Simulation summary

crystal & space group & case & theory & remark & result \\
\hline
Mg₂SrAs₂ & P3̄m1 & - & DFT-HSE06 & - & Nv*K* for holes (HSE06) 1.8; HSE06 hole effective mass along the lightest direction 0.58 m_e; HSE06 hole effective mass along the heaviest direction 0.59 m_e; smallest HSE06 direct gap between the top two valence bands near the band edge 0.00 eV; assured valence-band Fermi surface complexity factor Nv*K* from HSE06 1.8; assured hole DOS mass mdh calculated with the HSE06 hybrid functional 0.85 m_e \\
alpha-AlAgO₂ & - & - & DFT-HSE06 & - & Nv*K* for holes (HSE06) 19.8; HSE06 hole effective mass along the lightest direction 1.20 m_e; HSE06 hole effective mass along the heaviest direction 1.34 m_e; smallest HSE06 direct gap between the top two valence bands near the band edge 1.55 eV; assured valence-band Fermi surface complexity factor Nv*K* from HSE06 18.5; assured hole DOS mass mdh calculated with the HSE06 hybrid functional 7.52 m_e \\
r-BN & R3m & - & DFT-HSE06 & - & Nv*K* for holes (HSE06) 16.7; HSE06 hole effective mass along the lightest direction 0.64 m_e; HSE06 hole effective mass along the heaviest direction 4.42 m_e; assured valence-band Fermi surface complexity factor Nv*K* from HSE06 16.7; assured hole DOS mass mdh calculated with the HSE06 hybrid functional 5.85 m_e \\
MgAs₂ & I4₁22 & - & DFT-HSE06 & - & Nv*K* for holes (HSE06) 1.1; HSE06 hole effective mass along the lightest direction 0.23 m_e; HSE06 hole effective mass along the heaviest direction 0.70 m_e; smallest HSE06 direct gap between the top two valence bands near the band edge 0.50 eV; assured valence-band Fermi surface complexity factor Nv*K* from HSE06 1.1; assured hole DOS mass mdh calculated with the HSE06 hybrid functional 0.43 m_e \\
WAs₂Te₂ & R3m & - & DFT-HSE06 & - & Nv*K* for holes (HSE06) 1.4; HSE06 hole effective mass along the lightest direction 0.67 m_e; HSE06 hole effective mass along the heaviest direction 0.95 m_e; smallest HSE06 direct gap between the top two valence bands near the band edge 0.86 eV; assured valence-band Fermi surface complexity factor Nv*K* from HSE06 1.0; assured hole DOS mass mdh calculated with the HSE06 hybrid functional 0.83 m_e \\
FeMo3S4 & P-1 & - & DFT-HSE06 & without spin-orbit coupling & Nv*K* for holes (HSE06) 2.1; HSE06 hole effective mass along the lightest direction 0.97 m_e; HSE06 hole effective mass along the heaviest direction 3.19 m_e; smallest HSE06 direct gap between the top two valence bands near the band edge 0.06 eV; assured valence-band Fermi surface complexity factor Nv*K* from HSE06 2.1; assured hole DOS mass mdh calculated with the HSE06 hybrid functional 2.23 m_e \\
Tl2MgF4 & I4/mmm & - & DFT-HSE06 & - & Nv*K* for holes (HSE06) 9.8; HSE06 hole effective mass along the lightest direction 0.93 m_e; HSE06 hole effective mass along the heaviest direction 27.59 m_e; smallest HSE06 direct gap between the top two valence bands near the band edge 0.04 eV; assured valence-band Fermi surface complexity factor Nv*K* from HSE06 9.8; assured hole DOS mass mdh calculated with the HSE06 hybrid functional 6.29 m_e \\
InS & C2/m & - & DFT-HSE06 & - & Nv*K* for holes (HSE06) 2.7; HSE06 hole effective mass along the lightest direction 0.27 m_e; HSE06 hole effective mass along the heaviest direction 1.32 m_e; smallest HSE06 direct gap between the top two valence bands near the band edge 1.04 eV; assured valence-band Fermi surface complexity factor Nv*K* from HSE06 2.7; assured hole DOS mass mdh calculated with the HSE06 hybrid functional 0.98 m_e \\
WSn₂MgO₆ & R3 & - & DFT-HSE06 & - & Nv*K* for holes (HSE06) 1.0; HSE06 hole effective mass along the lightest direction 0.47 m_e; HSE06 hole effective mass along the heaviest direction 0.49 m_e; smallest HSE06 direct gap between the top two valence bands near the band edge 2.53 eV; assured valence-band Fermi surface complexity factor Nv*K* from HSE06 1.0; assured hole DOS mass mdh calculated with the HSE06 hybrid functional 0.48 m_e \\
Re₂BeO₈ & P3̄m1 & - & DFT-HSE06 & - & Nv*K* for holes (HSE06) 1.9; HSE06 hole effective mass along the lightest direction 2.20 m_e; smallest HSE06 direct gap between the top two valence bands near the band edge 0.06 eV; assured valence-band Fermi surface complexity factor Nv*K* from HSE06 1.6; assured hole DOS mass mdh calculated with the HSE06 hybrid functional 3.44 m_e; average in-plane hole effective mass (HSE06) 2.20 m_e \\
Ga₂S₃ & R3̄m & - & DFT-HSE06 & - & Nv*K* for holes (HSE06) 13.6; HSE06 hole effective mass along the lightest direction 0.31 m_e; HSE06 hole effective mass along the heaviest direction 2.86 m_e; smallest HSE06 direct gap between the top two valence bands near the band edge 0.11 eV; assured valence-band Fermi surface complexity factor Nv*K* from HSE06 10.4; assured hole DOS mass mdh calculated with the HSE06 hybrid functional 3.25 m_e \\
Sr₄Sb₂Se & I4̄2d & carriers: both & DFT-HSE06 & - & Nv*K* for holes (HSE06) 0.8; assured valence-band Fermi surface complexity factor Nv*K* from HSE06 0.8; smallest HSE06 direct gap between the top two valence bands near the band edge 0.16 eV; HSE06 max(m*_DOS,e, m*_DOS,h) 0.39 m_e \\
ZrNF & Pmmn & - & DFT-HSE06 & - & Nv*K* for holes (HSE06) 3.2; HSE06 hole effective mass along the lightest direction 0.40 m_e; HSE06 hole effective mass along the heaviest direction 36.44 m_e; smallest HSE06 direct gap between the top two valence bands near the band edge 1.17 eV; assured valence-band Fermi surface complexity factor Nv*K* from HSE06 2.5; assured hole DOS mass mdh calculated with the HSE06 hybrid functional 1.40 m_e \\
Cd₃Te₂S & Cmc2₁ & - & DFT-HSE06 & - & Nv*K* for holes (HSE06) 1.1; HSE06 hole effective mass along the lightest direction 0.80 m_e; HSE06 hole effective mass along the heaviest direction 1.18 m_e; smallest HSE06 direct gap between the top two valence bands near the band edge 0.02 eV; assured valence-band Fermi surface complexity factor Nv*K* from HSE06 1.1; assured hole DOS mass mdh calculated with the HSE06 hybrid functional 1.01 m_e \\
α-PbF₂ & Pnma & carriers: both & DFT-HSE06 & - & Nv*K* for holes (HSE06) 1.9; assured valence-band Fermi surface complexity factor Nv*K* from HSE06 1.9; smallest HSE06 direct gap between the top two valence bands near the band edge 0.22 eV; HSE06 max(m*_DOS,e, m*_DOS,h) 2.57 m_e \\
Ga₄InZn₃Cd₂As₅S₅ & Pmm2 & - & DFT-HSE06 & - & Nv*K* for holes (HSE06) 3.3; HSE06 hole effective mass along the lightest direction 0.10 m_e; smallest HSE06 direct gap between the top two valence bands near the band edge 0.21 eV; assured valence-band Fermi surface complexity factor Nv*K* from HSE06 3.3; assured hole DOS mass mdh calculated with the HSE06 hybrid functional 0.54 m_e \\
MgGa2N2 & R-3m & - & DFT-HSE06 & - & Nv*K* for holes (HSE06) 10.5; HSE06 hole effective mass along the lightest direction 0.18 m_e; HSE06 hole effective mass along the heaviest direction 6.60 m_e; smallest HSE06 direct gap between the top two valence bands near the band edge 0.79 eV; assured valence-band Fermi surface complexity factor Nv*K* from HSE06 9.4; assured hole DOS mass mdh calculated with the HSE06 hybrid functional 2.09 m_e \\
ZrCa₇N₆ & Ibam & - & DFT-HSE06 & - & Nv*K* for holes (HSE06) 1.4; HSE06 hole effective mass along the lightest direction 1.63 m_e; HSE06 hole effective mass along the heaviest direction 2.66 m_e; smallest HSE06 direct gap between the top two valence bands near the band edge 0.01 eV; assured valence-band Fermi surface complexity factor Nv*K* from HSE06 1.4; assured hole DOS mass mdh calculated with the HSE06 hybrid functional 2.64 m_e \\
NaSbO₂ & C2/c & - & DFT-HSE06 & - & Nv*K* for holes (HSE06) 2.2; HSE06 hole effective mass along the lightest direction 0.62 m_e; HSE06 hole effective mass along the heaviest direction 2.45 m_e; smallest HSE06 direct gap between the top two valence bands near the band edge 0.81 eV; assured valence-band Fermi surface complexity factor Nv*K* from HSE06 2.2; assured hole DOS mass mdh calculated with the HSE06 hybrid functional 2.03 m_e \\